crystal, symmetry, system, theory, remark, result
orthorhombic Mo2C (molybdenum hemicarbide), "Pbcn, orthorhombic", "substitutional Pd impurity at the Mo site, chemical-potential range limited by precipitation of the pure elements or by vacancies forming spontaneously, without other compounds as competing phases", PBEsol on r2SCAN geometries, not checked against measurements, "solution energy (Mo-rich, Pd from bulk Pd) 1.56 eV; solution energy (C-rich, Pd from bulk Pd) 1.26 eV"
low-cristobalite SiO2(101) with 4.9 F per nm², -, "ligand transfer F* + HBr → Br* + HF, which hands Br to a top Si atom (originally bonded to 3 O and 1 F), A = 1.63 nm² per surface cell", r2SCAN+rVV10, -, length of the new Br-Si bond in the product 2.17 Å
"i-C3H7⁺ formation by electron-impact dissociative ionization of gas-phase Sc(i-C3H7)Cl2, e⁻ + Sc(i-C3H7)Cl2 → i-C3H7⁺ + ScCl2 + 2 e⁻", -, -, PBE0-D3(BJ)//ωB97X-D3(BJ), not checked against measurements, thermochemical threshold energy at 0 K 10.07 eV
surface reaction C2H2_ads → CHC_ads + H_ads on C54-type TiSi2(131) terminated by both Si and Ti atoms (axis convention a < b < c), -, -, rev-vdW-DF2, -, C-H distance in the transition state (breaking bond) 1.78 Å; magnitude of the transition state's imaginary frequency (rigid slab) 880 cm-1; net Bader charge on the adsorbate in the transition state -2.16 e; zero-point correction to the forward barrier -0.22 eV
polar orthorhombic (Pca21) ZrO2 with La on 3.12% of the cation sites and Cl on 1.56% of the anion sites, -, "stress-free, one quasi-random Zr31LaO63Cl cell, uniform polarization reversal with oxygen crossing the cation planes, through Pbcm", PBEsol, not checked against measurements, "switching barrier 130.3 meV per formula unit; energy of the reversed state relative to the start, with the dopants left in place 17.1 meV per formula unit; spontaneous polarization (half the charge switched along c) 63.9 μC/cm²"
α-aluminum(III) oxide, "R-3c, rhombohedral", "substitutional Hf impurity at the Al site, net charge +1 e", PBEsol (partly with r2SCAN force constants) + T-matrix, not checked against measurements; the defect's scattering is probably a little low; a charged defect's resonance can depend on the cell's size, "lowest resonant phonon-scattering frequency (sharp or broad, from the scattering phase shifts) 3.3 THz"
Ga-Zn-O in the amorphous phase (Ga:Zn at. ratio 1:5), -, "O atom (of a hydroxyl; neighbours Zn at 1.98 Å (which has 4 O), Ga at 2.04 Å (5 O); H at 0.970 Å; 0.97 Å from the defect) at interstitial H (charge -1; as a hydroxyl; nearest metals Zn at 2.4 Å, Zn at 2.4 Å, Zn at 2.5 Å, Ga at 2.6 Å and Zn at 2.8 Å)", LAK ΔSCF on r2SCAN geometries, "a learned potential made the glass; metals trap two of the electrons, and in HSE06 such forms are almost never as stable as charge +1; without the cell's charged background, about 0.2 eV higher per unit of positive charge", core-level O 1s binding-energy shift (relative to its element's mean in the defect-free film) 1.15 eV
hydroxylated wurtzite-phase ZnO(10-10) carrying 3.0 terminal and 3.0 bridging OH with 3.0 co-adsorbed H2O per nm², -, "adsorbed product of the step O-H* + ZrCl4 → O-ZrCl3* + HCl, coverage 0.75 × 10¹⁴ cm⁻²", r2SCAN on r2SCAN+rVV10 geometries, the product may have lower forms, shift of the vacuum level by the adsorbate (relative to the adsorbate-free surface) 1.13 eV
"TaN/o-Hf0.5Zr0.5O2/TaN stack in short circuit ((001)-oriented Pca2_1 film, Ta-terminated (111) electrodes)", -, "8 cation planes thick, ordered alloy, rock-salt TaN strained to fit the film, abrupt single-domain model, polarization counted from cubic fluorite, with 1 O removed for each outermost cation at its top interface, polarized toward the top interface", r2SCAN+rVV10, not checked against measurements; an electrode reconstructed, out-of-plane zero-field polarization of the structure in the film's middle (counted from cubic fluorite) 48.7 μC/cm²; electric displacement field in the film's middle 47.5 μC/cm²; out-of-plane strain in the film's middle (relative to the bulk at the same in-plane lattice) 0.2 %
monoclinic ZrO2, P21/c, "Ga on Zr's site next to a vacancy of O, charge 0, spin 1/2, on the O site with 3 Zr at a mean 2.09 Å, about C1 symmetry, nucleus: O with 1 Ga at 2.01 Å and 2 Zr at 2.04 to 2.07 Å, 3.67 Å from the atom with the most spin", HSE06, this charge is never the stable one, isotropic ¹⁷O hyperfine coupling a -20.7 MHz; axial ¹⁷O hyperfine coupling b (A∥ = a + 2b) -3.56 MHz; quadrupole coupling eQVzz/h of ¹⁷O -1.42 MHz; field-gradient asymmetry η 0.41; net spin on the atom (in its Voronoi cell) 0.042 electrons; net s spin on the atom (in its PAW sphere) 0.002 electrons
In2O3 in the amorphous phase, -, "O atom (bonded to 4 In; 3.74 Å from the defect) at interstitial H (charge +1; as a hydroxyl; nearest metals In at 2.6 Å, In at 2.6 Å, In at 2.6 Å, In at 2.7 Å and In at 2.8 Å)", r2SCAN, "not checked against measurements; a learned potential made the glass; without the cell's charged background, about 0.2 eV higher per unit of positive charge; with the core hole its sign may differ", initial-state O 1s binding-energy shift (relative to its element's mean in the defect-free film) 0.28 eV; initial-state O 1s binding-energy shift (relative to the same atom without the defect) 0.10 eV
reaction Co(CH2CHCH2)(CO)3(g) + 2 SiH2Cl2(g) → CoSi2(s) + 3/2 C2H2(g) + 3 CO(g) + H2(g) + 4 HCl(g), -, -, RPBE//rev-vdW-DF2, "this method missed its lab check, putting depositions too far uphill", electronic reaction energy 6.93 eV; reaction free energy with each gas at 1 bar (200 °C) 2.25 eV; reaction free energy with each gas at 1 bar (300 °C) 1.39 eV; reaction free energy with each gas at 1 bar (400 °C) 0.53 eV
amorphous In-Ga-Zn oxide (In:Ga:Zn = 1:4:1), -, "Ga atom (neighbours O at 1.85, 1.86 and 1.95 Å; H at 1.61 Å; nearest metal Ga at 3.11 Å; 1.61 Å from the defect) at an O vacancy holding two H (charge +2; as one H on metal and a hydroxyl; the missing O was bonded to 2 Ga and 1 Zn; nearest metals Ga at 1.8 Å, Ga at 1.9 Å, Zn at 2.6 Å, Ga at 2.9 Å and Ga at 3.7 Å)", r2SCAN ΔSCF, "not checked against measurements; a learned potential made the glass; without the cell's charged background, about 0.2 eV higher per unit of positive charge", core-level Ga 2p binding-energy shift (relative to its element's mean in the defect-free film) 0.13 eV
Cu(dmap)2 adsorbed on Al-terminated θ-CuAl2(001) precovered with 2.7 CH3CH(CH2)CH3 per nm², -, "1.83 nm² cell, dmap: 1-dimethylamino-2-propoxide", optB88-vdW//rev-vdW-DF2, "the same calculation in rev-vdW-DF2 missed its lab check on clean surfaces; the surface itself rearranges; the layer rearranges into a higher form than its reference, and a lower one may exist; a bond is so stretched that an adsorbate may be little more than its pieces; the search may have missed a lower arrangement of the layer; the clean surface was searched harder than the layer; it binds differently on the clean surface", change in adsorption energy from the clean surface (positive if weaker) 0.47 eV
the reaction Hf(MeCp)2* → Hf(MeCp)* + (MeCp)* on Si-terminated HfSi(210) (axes b < c < a), -, -, harmonic transition-state theory on optB88-vdW//rev-vdW-DF2, the same calculation in rev-vdW-DF2 missed its lab check on barriers, "log10 of the forward rate constant in s⁻¹ (200 °C) 5.4; log10 of the forward rate constant in s⁻¹ (300 °C) 6.8; log10 of the forward rate constant in s⁻¹ (400 °C) 7.8; log10 of the backward rate constant in s⁻¹ (300 °C, per site at unit coverages) 4.2"
amorphous In-Ga-Zn oxide (In:Ga:Zn = 2:1:1), -, "Ga atom (bonded to 4 O; 2.68 Å from the defect) at interstitial H (charge +1; as a hydroxyl; nearest metals Zn at 2.5 Å, In at 2.5 Å, Ga at 2.7 Å, In at 2.7 Å and In at 2.9 Å)", LAK on r2SCAN geometries, such values missed their lab check; a learned potential made the glass; includes a lasting rearrangement of the glass, quadrupole coupling C_Q of ⁷¹Ga 16.7 MHz
gaseous ClF4, -, name: chlorine tetrafluoride, binary-encounter-Bethe (BEB) theory on G0W0 levels//ωB97X-D3(BJ), not checked against measurements, "electron-impact ionization rate coefficient (Maxwellian electrons, kT = 2 eV) 2.2e-17 m³/s; electron-impact ionization rate coefficient (Maxwellian electrons, kT = 3 eV) 3.6e-16 m³/s; electron-impact ionization rate coefficient (Maxwellian electrons, kT = 5 eV) 4e-15 m³/s; electron-impact ionization rate coefficient (Maxwellian electrons, kT = 10 eV) 3.2e-14 m³/s"
the aqueous cleavage of the Si-Si bond of SiH(OH)-SiH2 in the ring SiH(OH)(SiH2)5 (a cluster model of amorphous silicon) by water, -, "3 further explicit waters, in pure water, direct path with no adduct", PBE0-D3(BJ)/SMD//B3LYP-D4, this method missed its lab check, "Gibbs energy barrier at 25 °C (largest rise from the reactants or any minimum reached first) 90.3 kJ/mol; log10 of the Eyring rate per bond in s⁻¹ (25 °C, in pure water) -3.0"
gaseous WH2F3, -, name: trifluorodihydridotungsten, G0W0@ωB97X-D3(BJ)//ωB97X-D3(BJ), not checked against measurements, "binding energy of occupied level 1 (counted from the highest, with levels of like energy grouped) 8.8 eV; binding energy of occupied level 2 (counted from the highest, with levels of like energy grouped) 12.2 eV; binding energy of occupied level 3 (counted from the highest, with levels of like energy grouped) 13.7 eV; binding energy of occupied level 4 (counted from the highest, with levels of like energy grouped) 15.1 eV; binding energy of occupied level 5 (counted from the highest, with levels of like energy grouped) 15.2 eV; binding energy of occupied level 6 (counted from the highest, with levels of like energy grouped) 15.6 eV"
the reactant complex of the gas-phase abstraction Ni(tmeda)Cl2 + O → Ni(CH3N(CH3)CH2CHN(CH3)CH3)Cl2 + OH, -, triplet; tmeda: tetramethylethylenediamine, ωB97X-D3(BJ), -, C-H distance (bond that the reaction breaks) 1.10 Å; C-H Mayer bond order (bond that the reaction breaks) 0.92; O-H distance (bond that the reaction forms) 3.40 Å; O-H Mayer bond order (bond that the reaction forms) 0.00
the reaction (CH3)2NNH2* → N(CH3)2* + NH2* on Ir(111) precovered with 7.8 NH per nm², -, 1.03 nm² cell, harmonic transition-state theory on r2SCAN+rVV10//rev-vdW-DF2, "the same calculation in rev-vdW-DF2 missed its lab check on clean surfaces' barriers; the layer has a lower arrangement that the search missed; may be too fast, as any rise to the separated fragments isn't counted", log10 of the forward rate constant in s⁻¹ (200 °C) 6.0; log10 of the forward rate constant in s⁻¹ (300 °C) 6.8; log10 of the forward rate constant in s⁻¹ (400 °C) 7.4
Ge (germanium), -, "substitutional Rh, energetically preferred configuration in each charge state", DD-r2SCAN, the spin is unsure, "relaxation volume (charge -1, Fermi level at the valence band top) -4.2 Å³; relaxation volume (charge -1, Fermi level at the conduction band bottom) -12.0 Å³; slope of the formation energy with tensile biaxial strain in the (001) plane (charge -1, Fermi level at the valence band top, minimum over orientations) -48 meV/%; slope of the formation energy with tensile biaxial strain in the (001) plane (charge -1, Fermi level at the valence band top, maximum over orientations) 62 meV/%; slope of the formation energy with tensile strain under uniaxial stress along [110] (charge -1, Fermi level at the valence band top, minimum over orientations) -108 meV/%; slope of the formation energy with tensile strain under uniaxial stress along [110] (charge -1, Fermi level at the valence band top, maximum over orientations) 61 meV/%"
"amorphous mixed oxide of indium, gallium and zinc in the atomic proportions 2:3:1", -, "O atom (bonded to 2 In, 1 Ga and 1 Zn; to 2 In and 1 Zn without the defect; 3.85 Å from the defect) at an O vacancy with one H 4.2 Å away (charge -1; as H on metal; the missing O was bonded to 2 In and 2 Ga; the metals nearest to the vacant site are In at 1.6 Å, Zn at 1.8 Å, Ga at 1.9 Å, Ga at 3.1 Å and Ga at 3.6 Å)", HSE06 on r2SCAN geometries, "such values missed their lab check; a learned potential made the glass; it may ionize in a larger cell; metals trap two of the electrons, and in HSE06 such forms are almost never as stable as charge +1", quadrupole coupling C_Q of ¹⁷O -1.44 MHz
Al(N(CH3)2)3 adsorbed on Al/Ni-terminated NiAl(110) precovered with 3.0 (Cp) per nm², -, lateral cell area: 1.64 nm², rev-vdW-DF2, this method missed its lab check on clean surfaces; it binds differently on the clean surface, change in adsorption energy from the clean surface (positive if weaker) 1.75 eV
"Al(C2H5)(CH3O) adsorbed on the ZrAl3(110) surface, D0₂₃ structure, Al-terminated", -, -, rev-vdW-DF2, -, net Bader charge on the adsorbate -0.48 e; work function change on adsorption (one adsorbate per 1.47 nm²) -0.29 eV; highest harmonic wavenumber of the adsorbate 3022 cm-1
the gas-phase protolysis Hf(CH3O)2(NH2)2 + NH3 → Hf(CH3O)(NH2)3 + CH3OH, -, -, ωB97X-D3(BJ), -, reaction entropy at 298 K and 1 bar 7.0 J/(mol K); zero-point contribution to the reaction enthalpy 0.6 kJ/mol
"threefold-coordinated Ge atom with one dangling bond and three Ge neighbours, near the interface between GeO2 and Ge(001)", -, "1.5 Å into the Ge from interface 2, total charge 0, reaction: Ge• + HCl → Ge-Cl + H", RPBE, "one path at one site in one model; the released atom ends up bonded, not free; an end point may not be fully relaxed; the path dips below its start; the reactants have a lower arrangement; not checked against measurements", energy of the initial state relative to the neutral dangling bond alone and HCl in the gas 2.07 eV
AlN(10-10) (clean surface), -, "C atom (bonded to O and W, and to N of the surface; C-O 1.29 Å, C-W 2.20 Å, C-surface N 1.44 Å) of intact adsorbed W(CO)6, coverage 1.08 × 10¹⁴ cm⁻²", PBEsol ΔSCF on r2SCAN+rVV10 geometries, "its lab check passed, but had no case like this; at best metastable, as a reacted form is lower; a bond of the surface opens; less sure, as electrons probably drifted into a level that the hole pulls down", "core-level C 1s binding energy (from the vacuum level of the adsorbate-free surface, calibrated to one measured line) 291.28 eV"
an O vacancy near the interface of orthorhombic Hf0.5Zr0.5O2(100) on amorphous Al2O3, -, "0.1 Å into the amorphous Al2O3 from interface 2, at a site bonded to 2 Al + 1 Hf + 1 Zr", TASK, one site in one model; a broken-symmetry spin state; the same calculation in HSE06 missed its lab check, effective correlation energy U (charge -1) 0.33 eV
amorphous In-Ga-Zn oxide (In:Ga:Zn = 3:1:1), -, metal with a share of the trapped electrons at interstitial H (charge -1; with two electrons trapped on metals), HSE06 on r2SCAN geometries, such values missed their lab check; a learned potential made the glass; most sites may ionize in a larger cell; some sites aren't minima in HSE06; some sites include a lasting rearrangement of the glass; most sites are probably less stable than at charge +1, size of the quadrupole coupling C_Q of ⁶⁷Zn (mean over 8 sites where that is Zn) 21.5 MHz; size of the quadrupole coupling C_Q of ⁶⁷Zn (lowest of 8 sites where that is Zn) 10.7 MHz; size of the quadrupole coupling C_Q of ⁶⁷Zn (highest of 8 sites where that is Zn) 34.1 MHz; scatter (1σ) of the size of the quadrupole coupling C_Q of ⁶⁷Zn (over 8 sites where that is Zn) 8.1 MHz
wurtzite GaN, P63mc, "Cd on Ga's site next to Cd on Ga's site, in its lowest form at each charge", r2SCAN, not checked against measurements, lowest principal value of the elastic dipole (positive if it expands the crystal) (charge 0) 17.5 eV; middle principal value of the elastic dipole (positive if it expands the crystal) (charge 0) 18.2 eV; highest principal value of the elastic dipole (positive if it expands the crystal) (charge 0) 24.0 eV
bare Rh(111), -, "band of the C-C stretch of CH bonded to two C and Rh (mixed with the skeletal bend at Rh bonded to two C and 9 Rh; the 2nd highest in wavenumber of 3 such; one mode per cell) at the reacting site after the step RuCp2 → Ru(C5H5)* + C5H5*, 1.0 nm² cell", PBEsol, the product may have lower forms, mean length of the stretching bonds 1.471 Å